First-principles data

* Cu2ZnBr4 (space group P-42m): PET-OMat-S+D3(BJ) (machine-learned potential) energy of formation -0.7 eV/atom
* Sr3PdCu (space group P2_1/m): PBEsol energy of formation -0.2 eV/atom
* Sr2Pt2SiGe5 (space group Amm2): r2SCAN-L (remark: doubtful: it includes the strain energy of another functional's geometry) energy of formation -0.6 eV/atom
* In2SiS2Se (space group P-1): rVV10 energy of formation -0.5 eV/atom